Calculated properties

Within transition-state theory on r2SCAN+rVV10, a single Al adatom at an A step (with a square microfacet), with Cu in every second site of its edge, of Al(111) (remark: this method missed its lab check on barriers; the added element's arrangement is assumed; only a scale, as the barrier is under 3 kT) is found to have a rate per path of hopping on the terrace (25 °C) of 3.6e+11 s⁻¹, a rate per path of hopping on the terrace (100 °C) of 5.6e+11 s⁻¹, a rate per path of hopping on the terrace (250 °C) of 9.3e+11 s⁻¹ and a rate per path of hopping on the terrace (400 °C) of 1.2e+12 s⁻¹. Within transition-state theory on r2SCAN+rVV10, an isolated Ti adatom at the A step of stepped Re(0001) (square microfacet) (remark: this method missed its lab check on barriers; only a scale, as the barrier is under 3 kT) is found to have a rate per path of hopping on the terrace (250 °C) of 2.4e+11 s⁻¹ and a rate per path of hopping on the terrace (400 °C) of 3.9e+11 s⁻¹.